third TS in the aqueous-phase Ga-O bond cleavage of Ga(OH)F(H2O)-OGa(OH)2(H2O) (a cluster model of Ga2O3) by H2O2 without breaking its O-O bond, 3 further explicit waters, etchant at 1 mol/L, a path on which the metal first binds the new group; at this point: Ga-O breaks and H transfer by ωB97M-V/SMD//B3LYP-D4 → Ga-O Wiberg bond order (bond to the leaving group) 0.11, intrinsic atomic orbital charge on the central Ga 1.37 e, intrinsic atomic orbital charge on the leaving O -0.83 e